First-principles data

crystal	symmetry	case	method	remark	result
diamond cubic Si	Fd-3m	N on Si's site next to interstitial H, charge 0, atom: Si with 1 H at 1.47 Å and 3 Si at 2.32 to 2.33 Å, 1.5 Å from the defect	HSE06 ΔSCF on r2SCAN geometries	such values missed their lab check; one k-point can split like atoms by about 0.3 eV; the frozen core may make Si's shifts 10 to 20% too large; it gave Si-H's shift the wrong sign; r2SCAN's shift here is over 100% off that measured for like bonds	Si 2p core-level shift relative to the perfect crystal -0.33 eV
SiO2 on Si0.75Ge0.25(001) strained to Si	-	Si atom (bonded to 3 O at 1.58 to 1.59 Å and 1 F at 1.67 Å; bonded to the added F; 3.5 Å into the amorphous SiO2 from the interface) at an O vacancy with added F (charge +1; 1.8 Å into the amorphous SiO2 from the interface) in a stack	PBEsol ΔSCF on HSE06 geometries	atoms' shifts narrowly missed their lab check; one small model of the interface; the alloy is an ordered stand-in; a final state kept from drawing electrons into an empty level; the frozen core made Si's shifts 12% too large in test molecules	Si 2p chemical shift relative to the same atom in the absence of the defect 1.45 eV; Si 2p ΔBE, initial-state part (with defect minus without, same atom) 1.43 eV; contribution of final-state screening to the silicon 2p XPS shift compared with the same atom without the defect 0.02 eV
atomistic model 3 of SiO₂ on the basal planes of 4H-SiC	-	Si atom (bonded to 1 O at 1.66 Å and 3 C at 1.88 to 1.90 Å; 0.6 Å into the 4H-SiC from the interface at the Si face (0001) of 4H-SiC) in a stack	r2SCAN ΔSCF on HSE06 geometries	atoms' shifts narrowly missed their lab check; one small model of the interface; the frozen core made Si's shifts 12% too large in test molecules	E_B − ⟨E_B⟩ for Si 2p (average taken inside the 4H-SiC) 0.66 eV
4H-SiC	P63mc	B on C's site next to a vacancy of C, 4H polytype, charge -1, on the C site with 4 Si at 1.89 Å, atom: Si with 2 C at 1.89 Å and 1 B at 1.99 Å, 1.8 Å from the defect	PBEsol ΔSCF on r2SCAN geometries	such values missed their lab check; the frozen core may make Si's shifts 10 to 20% too large	Si 2p BE shift referenced to the same crystallographic site in the pristine host -1.29 eV; Si 2p core-level binding energy shift relative to the average over Si sites in the perfect crystal -1.27 eV
SiO2 on Si(110)	-	Si atom (bonded to 1 H at 1.58 Å, 1 O at 1.64 Å and 2 Si at 2.32 to 2.37 Å; bonded to the added H; 0.7 Å into the Si from the interface) at interstitial H (charge +1; 1.2 Å into the Si from the interface) in a stack	r2SCAN ΔSCF on HSE06 geometries	atoms' shifts narrowly missed their lab check; one small model of the interface; includes a wider rearrangement of the stack; the frozen core made Si's shifts 12% too large in test molecules	Si 2p chemical shift relative to the same atom in the absence of the defect 1.20 eV
β-silicon nitride	-	interstitial Rh atom, charge -1, atom: Si with 4 N at 1.76 to 1.81 Å and 1 Rh at 2.46 Å, 2.5 Å from the defect	r2SCAN ΔSCF	such values missed their lab check; the frozen core may make Si's shifts 10 to 20% too large	Si 2p core-level shift relative to the perfect crystal -0.96 eV; Si 2p initial-state CLS vs. defect-free bulk -0.62 eV; final-state term of the Si 2p CLS (referenced to the defect-free bulk) -0.34 eV
HfO₂/SiO₂ bilayer on (110) silicon	-	Si atom (bonded to 4 O at 1.58 to 1.81 Å; 3.3 Å from the defect's centre; 1.3 Å into the amorphous SiO2 from the Si/SiO2 interface at the channel's upper face) at a Si dangling bond (backed by three Si, a centre of the Pb family) (charge +1; 0.5 Å into the Si from the Si/SiO2 interface at the channel's upper face) in a stack	PBEsol ΔSCF on HSE06 geometries	atoms' shifts narrowly missed their lab check; one small model of the interface; the frozen core made Si's shifts 12% too large in test molecules; includes this model's interface dipole	Si 2p binding energy shift with respect to the average in the interior of defect-free silicon 3.44 eV; initial-state contribution to the Si 2p core-level shift relative to the mean line position inside the defect-free Si 1.94 eV; core-hole relaxation contribution to the Si 2p photoelectron binding-energy shift, with zero at the mean line inside the defect-free silicon 1.50 eV
α-quartz silica	-	complex formed by Si-site As and O-site F, charge -2, atom: Si with 3 O at 1.66 to 1.72 Å, 1 F at 1.74 Å and 1 As at 2.50 Å, 1.3 Å from the defect	PBEsol ΔSCF on r2SCAN geometries	such values missed their lab check; the frozen core may make Si's shifts 10 to 20% too large	Si 2p core-level shift relative to the perfect crystal -2.60 eV
wurtzite zinc oxide	-	complex formed by Zn-site Si and the Zn vacancy, charge 0, atom: Si with 4 O at 1.62 to 1.68 Å, part of the defect	HSE06 ΔSCF on r2SCAN geometries	such values missed their lab check; the frozen core may make Si's shifts 10 to 20% too large	Si 2p binding energy minus that of silicon substituting for zinc in charge state +2 -0.93 eV
Si(001)–Si₃N₄ interface	-	Si atom (bonded to 1 H at 1.48 Å and 3 Si at 2.31 to 2.33 Å; bonded to the added H; 5.4 Å into the Si from the interface) at a Si vacancy with added 2 H (charge 0; 4.3 Å into the Si from the interface) in a stack	PBEsol ΔSCF on HSE06 geometries	atoms' shifts narrowly missed their lab check; one small model of the interface; the frozen core made Si's shifts 12% too large in test molecules	Si 2p binding energy shift with respect to the average in the interior of defect-free silicon -0.18 eV; initial-state contribution to the Si 2p core-level shift relative to the mean line position inside the defect-free Si -0.35 eV; core-hole relaxation contribution to the Si 2p photoelectron binding-energy shift, with zero at the mean line inside the defect-free silicon 0.17 eV
HfO₂/SiO₂ dielectric stack on the (001) surface of Si₀.₅Ge₀.₅ constrained in plane to the Si lattice constant	-	Si atom (bonded to 4 O at 1.60 to 1.63 Å; 2.5 Å into the amorphous SiO2 from the SiO2/HfO2 interface nearest the channel's upper face) in a stack	PBEsol ΔSCF on HSE06 geometries	atoms' shifts narrowly missed their lab check; one small model of the interface; the alloy is an ordered stand-in; the frozen core made Si's shifts 12% too large in test molecules; includes this model's interface dipole	Si 2p binding energy shift relative to the average inside the Si₀.₅Ge₀.₅ layer 3.27 eV; initial-state component of the silicon 2p chemical shift from the mean peak position inside the Si₀.₅Ge₀.₅ 1.11 eV; final-state (relaxation) component of the Si 2p chemical shift referenced to the mean peak position inside the Si₀.₅Ge₀.₅ 2.16 eV
HfO₂/SiO₂ dielectric stack on the (001) surface of Si₀.₇₅Ge₀.₂₅ constrained in plane to the Si lattice constant	-	Si atom (bonded to 1 Si at 2.33 Å and 3 Ge at 2.37 to 2.38 Å; 5.9 Å into the Si0.75Ge0.25 from the Si0.75Ge0.25/SiO2 interface at the channel's lower face) in a stack	r2SCAN ΔSCF on HSE06 geometries	atoms' shifts narrowly missed their lab check; one small model of the interface; the alloy is an ordered stand-in; the frozen core made Si's shifts 12% too large in test molecules	Si 2p binding energy shift relative to the average inside the Si₀.₇₅Ge₀.₂₅ layer -0.06 eV
hafnium silicate	I4₁/amd	Hf-site Sb, charge -1, atom: Si with 4 O at 1.61 to 1.63 Å, 3.0 Å from the defect	PBEsol ΔSCF on r2SCAN geometries	such values missed their lab check; the frozen core may make Si's shifts 10 to 20% too large	Si 2p core-level shift relative to the perfect crystal -0.48 eV
sinoite (disilicon dinitride oxide)	-	Si vacancy, charge -4, atom: Si with 3 N at 1.59 to 1.77 Å and 1 O at 1.66 Å, 2.9 Å from the defect	r2SCAN ΔSCF	such values missed their lab check; the frozen core may make Si's shifts 10 to 20% too large	Si 2p core-level shift relative to the perfect crystal -3.68 eV; Si 2p initial-state CLS vs. defect-free bulk -3.65 eV; final-state term of the Si 2p CLS (referenced to the defect-free bulk) -0.03 eV
argutite (germania)	-	complex formed by Ge-site Si and the O vacancy, charge 0, atom: Si with 5 O at 1.67 to 1.76 Å, part of the defect	PBEsol ΔSCF on r2SCAN geometries	such values missed their lab check; the frozen core may make Si's shifts 10 to 20% too large	Si 2p binding energy minus that of silicon substituting for germanium in charge state 0 0.03 eV
monoclinic hafnia	P2₁/c	complex formed by Hf-site Si and an interstitial N atom, charge +1, atom: Si with 3 O at 1.62 to 1.65 Å and 1 N at 1.80 Å, part of the defect	HSE06 ΔSCF on r2SCAN geometries	such values missed their lab check; the frozen core may make Si's shifts 10 to 20% too large	Si 2p binding energy minus that of silicon substituting for hafnium in charge state 0 0.07 eV